Computed values

Calculations on the manganese cobalt boride Mn<sub>2</sub>CoB<sub>2</sub> (space group No. 65) with r2SCAN yield a heat of formation of -0.37 eV per atom.